Simulation summary

According to r2SCAN+rVV10, Cu₂CrV₆Ti₆ in No. 69 (remark: doubtful: it includes the strain energy of another functional's geometry) has a mixing enthalpy with respect to I4/mmm Ti₂V₂Cu and I4/mmm Ti₂V₂Cr of 1.184 meV atom⁻¹.